DFT results

Calculations on Cu$_3$PtRh$_2$ (Amm2) (+4.5% shear strain between [100] and [010]) with SOGGA11 yield a density of states N(E) averaged over approximately E$_F$ ± 0.2 eV of 1.265 states/eV per atom, a strain-induced change in total energy of 8.029 meV per atom and a τ of 4.223 GPa.